* a-In–Ga–Zn–O with cation ratio In:Ga:Zn = 2:1:3, In atom (bonded to 5 O; 2.66 Å from the defect) at interstitial H (charge +1; as a hydroxyl; nearest metals Ga at 2.4 Å, In at 2.6 Å, In at 2.7 Å, In at 2.8 Å and In at 3.1 Å): DFT-r2SCAN (remark: not checked against measurements; a learned potential made the glass; without the cell's charged background, about 0.2 eV higher per unit of positive charge; with the core hole its sign may differ) initial-state In 1s core-level shift (CLS) from the mean In binding energy in the defect-free film 0.28 eV, initial-state contribution to the In 1s binding energy shift, referenced to the same atom with no defect present 0.07 eV
* gas-phase reaction InMe2(NHEt) → InMe2(NH2) + C2H4: PBE0-D3(BJ) (remark: not checked against measurements) ΔH(298 K) of reaction 77.9 kJ mol⁻¹, ΔS of reaction at T = 298 K and p = 1 bar 157 J/(mol K)
* Mo (space group Im-3m), off-center C on Mo's site: DFT-PBEsol (remark: not checked against measurements) relative formation energy of C (most stable site = 0) 1.31 eV
* dissociation of adsorbed cyclo[CH2CHCHCHCHCH] into adsorbed C6H6 and H on the Rh(211) surface: r²SCAN+rVV10//rev-vdW-DF2 (remark: the same calculation in rev-vdW-DF2 missed its lab check; the slab's lower magnetic state isn't used) reaction barrier measured from the adsorbed reactant 0.34 eV
* gas-phase reaction ScCp3 + NH3 → ScCp2(NH2) + CpH: PBE0-D3(BJ) (remark: not checked against measurements) ΔH(298 K) of reaction 17.4 kJ mol⁻¹, ΔS of reaction at T = 298 K and p = 1 bar 50 J/(mol K)
* monoclinic hafnia, Cr_Hf, charge -1, spin 3/2, about C1 symmetry, nucleus: O with 1 Cr at 2.09 Å and 3 Hf at 2.13 to 2.24 Å, 2.09 Å from the atom with the most spin: DFT-HSE06 PAW-sphere p spin population of the atom -0.007 electrons
* GaN with Si3N4 films on its polar faces, Si atom (bonded to 3 N at 1.68 to 1.73 Å and 1 Si at 2.30 Å; 2.0 Å from the defect's centre; 5.1 Å into the amorphous Si3N4 from the interface at the N face (000-1) of GaN) at an N vacancy (charge 0; spin moment 1 μB; 5.1 Å into the amorphous Si3N4 from the interface at the Ga face (0001) of GaN) in a stack: HSE06 ΔSCF (remark: atoms' shifts narrowly missed their lab check; one small model of the interface; the mean of any spin-split line; includes a wider rearrangement of the stack; atoms move off their sites; the frozen core made Si's shifts 12% too large in test molecules) Si 2p CLS vs. the same atom with the defect absent -1.13 eV
* hcp Ru(0001) (bottom) / Ru2Al3(110) in the Os2Al3 structure (top), stack order bottom → top, 15:3 coincidence-lattice match, strained by at most 1.8%, twist angle 25° between consecutive crystals' close-packed rows: DFT-PBEsol (remark: the same calculation in r2SCAN missed its lab check; an idealized interface) work of adhesion between bottom Ru and top Ru2Al3 4.31 J/m²
* decomposition step of surface-bound cyclic C(CHC)CHCCHCHCH to cyclic C(CHC)CCCHCHCH plus adsorbed H on Ru(0001): harmonic transition-state theory on r²SCAN+rVV10//rev-vdW-DF2 (remark: the same calculation in rev-vdW-DF2 missed its lab check on barriers) log₁₀ of the forward rate constant kf (s⁻¹) at 200 °C 4.7, log₁₀ of the forward rate constant kf (s⁻¹) at 300 °C 6.3, log₁₀ of the forward rate constant kf (s⁻¹) at 400 °C 7.4, log10 of the backward rate constant in site⁻¹ s⁻¹ at 300 °C and unit coverages 7.0
* the fcc Ir(111) / CsCl-type RhAl(110) junction, listed from the bottom up, matched at 15:8 surface cells, strained by up to 1.6%, close-packed rows parallel: DFT-r2SCAN (remark: this method missed its lab check; an idealized interface) work of adhesion between bottom Ir and top RhAl 4.04 J/m²
* Ru5Si3 (space group Pbam): RPBE//rev-vdW-DF2 formation energy per atom -0.42 eV/atom
* aqueous equilibrium [TeF4(H2O)] + F⁻ ⇌ [TeF5(H2O)]⁻: r²SCAN-D4/SMD//B3LYP-D4 with 12 explicit outer waters (remark: the same calculation in ωB97M-V/SMD missed its lab check; the method's mean absolute error on like measurements is 1.9 log units) log10 of the stability constant at 25 °C 0.4
* diamond cubic Si (space group Fd-3m), N on Si's site, charge +1, no free-carrier scattering, 1e20 defects/cm³: PBEsol (partly with r²SCAN force constants) + T-matrix and Boltzmann transport (remark: the same calculation in r2SCAN missed its lab check on dopants that give free carriers) lattice thermal conductivity at 300 K with a boundary scattering length of 20 nm 12.2 W/m-K, lattice thermal conductivity at 300 K with a boundary scattering length of 100 nm 25.2 W/m-K, lattice thermal conductivity at 300 K with a boundary scattering length of 1000 nm 49.2 W/m-K
* gas-phase reaction SiMe3F → SiMe2F + Me: r²SCAN-D4//PBE0-D3(BJ) bond-breaking enthalpy at 298 K 368.7 kJ mol⁻¹
* substitutional Ag atom in the top layer of Cu(100): r²SCAN+rVV10 on rescaled rev-vdW-DF2 geometries (remark: the same calculation in rev-vdW-DF2 missed its lab check on pure metals) formation energy of substitutional Ag on the Cu site (referenced to the elemental solids) -0.15 eV, segregation energy ΔE_seg referenced to a like site 5.4 Å beneath the surface (negative values favour this site) -0.68 eV
* tungsten carbide (space group P-6m2), freestanding 0.44-nm-thick (11-20)-oriented thin film, 3 monolayers, 300 K, transport along [1-100]: RPBE on rescaled r²SCAN geometries (remark: not checked against measurements; functionals differ widely on its moments) width-normalised Sharvin conductance GSh/W 3.63 G₀/nm, ballistic Landauer conductance per cross-sectional area G/A 0.639 ×10¹⁵ S/m², Sharvin conductance per unit area relative to the bulk value 2.33, conductivity relative to bulk at the same constant relaxation time 1.63, majority-spin fraction of the ballistic conductance 43 %
* Si0.5Ge0.5(100)-(2×1) with its dimer atoms each bearing one H, etch step F2(g) → F (on a further Si and a further Ge) + F (on its neighbour Si), with the surface's Si-Ge parted (the first reaction of F2 near the Ge-Si dimer bond of (*Ge)2(*SiH)GeH), 1.22 nm² surface cell: rev-vdW-DF2//r²SCAN+rVV10 (remark: not checked against measurements; one random arrangement of the alloy) energy change from the separated reactants to the product -5.76 eV
* Si3Ge (P-4m2) with In on 2.08% of the Si sites (7.5×10²⁰ cm⁻³), ordered alloy, periodic array of neutral dopants, site beside 2 Si and 2 Ge, at the undoped r2SCAN lattice, site symmetry mm2, no spin-orbit coupling: HSE06 on r²SCAN geometries (remark: not checked against measurements; another form is close in energy, and other methods may prefer it) energy of the conduction valley at 0.33 of the way from Γ to Z relative to the band edge (undoped host) 0.179 eV, change on doping in the energy of the conduction valley at 0.33 of the way from Γ to Z relative to the band edge 0.008 eV
* Si(001) channel with Al-doped HfO2/SiO2 as gate dielectric, Si dangling bond (backed by two Si and one O) (charge 0; spin moment 1 μB; 0.6 Å into the Si from the Si/SiO2 interface at the channel's upper face; nearest its centre are Si at 0.0 Å, O at 1.6 Å and Si at 2.3 Å) in a stack: PBEsol on HSE06 geometries (remark: atoms' shifts narrowly missed their lab check; one small model of the interface) change in initial-state Si 2p binding energy caused by the defect at one atom 0.0 Å from its centre 0.16 eV, change in initial-state O 1s binding energy caused by the defect at one atom 1.6 Å from its centre 0.10 eV, defect-induced initial-state Si 2p binding-energy shift averaged over 2 atoms 2.3 Å from the defect center 0.07 eV, change in initial-state Si 2p binding energy caused by the defect at one atom 3.1 Å from its centre 0.03 eV, defect-induced initial-state Si 2p binding-energy shift averaged over 2 atoms 3.7 Å from the defect center 0.01 eV, defect-induced initial-state Si 2p binding-energy shift averaged over 3 atoms 3.8 Å from the defect center 0.00 eV
* bare NiAl(110), surface Al atom (bonded to 6 Ni and 3 Al, and to O of the adsorbate; 0.1 Å above the adsorbate-free surface's top heavy atom; one of 3 alike) beside reacted O3 (split into 3 × O (on Al and Ni)), coverage 1.08 per nm²: r²SCAN ΔSCF on r²SCAN+rVV10 geometries (remark: its lab check passed, but had no case like this; other products may be lower) EB(Al 2p3/2) − EB(substrate Al 2p3/2) 0.29 eV, Al 2p3/2 initial-state shift vs. the substrate line 0.29 eV, final-state component of the Al 2p3/2 CLS (referenced to the substrate line) 0.00 eV
* ReBe2 (space group P63/mmc), r2SCAN-relaxed structure: LAK + Boltzmann transport with a constant mean free path (remark: not checked against measurements) three-axis-averaged transverse orbital Δρ/ρ(0) at Bℓ = 100 T nm (ℓ the mean free path) 1.2 %, three-axis-averaged transverse orbital Δρ/ρ(0) at Bℓ = 1000 T nm (ℓ the mean free path) 37 %, orbital Δρ∥/ρ0 averaged over three axes at Bℓ = 100 T·nm 0.61 %, orbital Δρ∥/ρ0 averaged over three axes at Bℓ = 1000 T·nm 14 %
* amorphous HfF4, reaction Hf(CH3)3* + F* → Hf vacancy + HfF(CH3)3(g) at a top Hf atom (originally bonded to 6 F), 1.39 nm² cell: r²SCAN+rVV10 (remark: not checked against measurements; one site of one small amorphous model) desorption energy (E_des) of the etch product 2.50 eV
* gas-phase ion-pair formation e⁻ + AlMe(vinyl) → Al(vinyl)⁺ + CH3⁻ + e⁻: PBE0-D3(BJ)//ωB97X-D3(BJ) (remark: not checked against measurements) reaction threshold energy from thermochemistry at 0 K 9.72 eV
* Ga2O3 (space group C2/m), β-gallia-type structure, axes b < c < a, β = 104°, in shear on (100) along [010], other stresses relaxed: DFT-r2SCAN true shear stress at a shear strain of 1.4% 1.45 GPa, true shear stress at a shear strain of 3.5% 3.61 GPa, true shear stress at a shear strain of 7% 7.14 GPa, true shear stress at a shear strain of 10.5% 10.5 GPa, true shear stress at a shear strain of 12.2% 12.1 GPa, true shear stress at a shear strain of 14% 13.6 GPa
* the reaction CCH2OH* → CCHOH* + H* on Ir(111): harmonic transition-state theory on RPBE//rev-vdW-DF2 log₁₀ of the forward rate constant kf (s⁻¹) at 200 °C 6.4, log₁₀ of the forward rate constant kf (s⁻¹) at 300 °C 7.4, log₁₀ of the forward rate constant kf (s⁻¹) at 400 °C 8.1, log10 of the backward rate constant in site⁻¹ s⁻¹ at 300 °C and unit coverages 6.2
* gaseous Hmmp, name: 1-methoxy-2-methyl-2-propanol: binary-encounter-Bethe (BEB) theory on Hartree-Fock orbitals with an ωB97M-V threshold (remark: not checked against measurements) total ionization cross section at an incident electron energy of 10 eV 0.000352 Å², total ionization cross section at an incident electron energy of 12 eV 0.210 Å², total ionization cross section at an incident electron energy of 15 eV 1.11 Å², total ionization cross section at an incident electron energy of 20 eV 4.14 Å², total ionization cross section at an incident electron energy of 30 eV 9.37 Å², total ionization cross section at an incident electron energy of 50 eV 14.3 Å²
* a-In–Ga–Zn–O with cation ratio In:Ga:Zn = 3:1:2, O atom (neighbours Zn at 1.98 Å (which has 4 O), Zn at 1.99 Å (4 O), In at 2.12 Å (5 O), In at 2.20 Å (4 O); 2.84 Å from the defect) at an O vacancy (charge +1; the missing O was bonded to 4 In; nearest metals In at 1.9 Å, In at 2.2 Å, In at 2.3 Å, In at 2.4 Å and Ga at 3.4 Å): DFT-r2SCAN (remark: not checked against measurements; a learned potential made the glass; it may ionize in a larger cell) isotropic ¹⁷O hyperfine constant a_iso -91.0 MHz, oxygen-17 principal hyperfine parameter A of smallest magnitude -74.0 MHz, intermediate-magnitude principal component of the oxygen-17 hyperfine interaction -74.0 MHz, largest-magnitude principal value of the ¹⁷O hyperfine tensor -124 MHz
* tBuCOOH adsorbed on bare Cu2O(111), adsorbed without dissociation, 0.81/nm²: rev-vdW-DF2//r²SCAN+rVV10 E_slab+ads − E_slab − E_ads,free -1.55 eV
* tantalum trialuminide (space group I4/mmm), Al_Ta-V_Ta pair, Strukturbericht D0_22: DFT-r2SCAN (remark: this method missed its lab check on diffusion in compounds) in-plane migration energy Em (⊥ c) 4.87 eV, basal-plane diffusion activation energy Q, E_f + Em, stoichiometric composition at 300 °C 8.63 eV, basal-plane migration barrier relative to the lowest metastable state on the path 4.66 eV, migration barrier along c 5.80 eV, defect formation energy plus migration barrier along the c axis, stoichiometric crystal at 300 °C 9.56 eV, activation energy for c-axis migration, measured from the lowest-lying metastable configuration on the path 5.45 eV
* aqueous [Ti(C5HF6O2)(OH)3(H2O)], distorted octahedral, singlet, ligand bound by 2 carbonyl O; ligand, in any protonation state: hexafluoroacetylacetonate: B3LYP-D4/C-PCM with no outer waters highest ν_harm 3825 cm⁻¹
* amorphous InGaZnO4 surface at a coverage of 6.9 OH per nm², C atom (bonded to 2 H, C and Ga; one of 3 alike) of intact adsorbed GaEt3, coverage 0.86 × 10¹⁴ cm⁻²: r²SCAN+rVV10 (remark: one small patch, and a learned potential made the glass; the surface is metastable, as it has a lower form) shortest C-H bond distance 1.09 Å, longest C–H bond length 1.10 Å, C-C bond distance 1.53 Å, length of the C–Ga bond 1.99 Å, Δz above the uppermost heavy atom of the adsorbate-free surface 1.6 Å
* the reaction HI* + O* → OH* + I* on Al/Rh-terminated RhAl(110): optB88-vdW//rev-vdW-DF2 (remark: the same calculation in rev-vdW-DF2 missed its lab check; the top lies below the separated reactants or products) ΔE‡ from the separately adsorbed reactants -0.03 eV